DFT results

Compound & Space group & Case & Method & Bader charge of Si (one atom 1.5 Å from the defect's centre) [e] & Bader charge of O (mean over 2 atoms 2.2 Å from the defect's centre) [e] & Bader charge of O (one atom 2.3 Å from the defect's centre) [e] & Bader charge of O (mean over 2 atoms 2.5 Å from the defect's centre) [e] & Bader charge of Si (one atom 2.7 Å from the defect's centre) [e] & Bader charge of O (one atom 2.7 Å from the defect's centre) [e] \\
\hline
quartz (SiO$_2$) & P3$_2$21, trigonal & interstitial H, in the q = -1 charge state & r2SCAN & 3.15 & -1.62 & -1.61 & -1.62 & 3.22 & -1.62 \\